Computed values

According to DFT-r2SCAN, Ti<sub>2</sub>SnS<sub>4</sub> (C2/m) has a unscreened plasma energy of free electrons of 2.99 eV, a least unscreened plasma energy over polarisations of 2.06 eV, a lowest plasmon of 19.50 eV, a sunlight absorbed by an opaque piece of 60 %, a daylight through a 10 nm film of 46 % and a width of hyperbolic range of 0.00 eV. At the DFT-r2SCAN level, Ti<sub>4</sub>Cu<sub>3</sub>Au (P4mm) shows a unscreened plasma energy of free electrons of 3.55 eV, a least unscreened plasma energy over polarisations of 3.00 eV, a lowest plasmon of 14.22 eV, a sunlight absorbed by an opaque piece of 43 %, a daylight through a 10 nm film of 16 % and a width of hyperbolic range of 0.00 eV.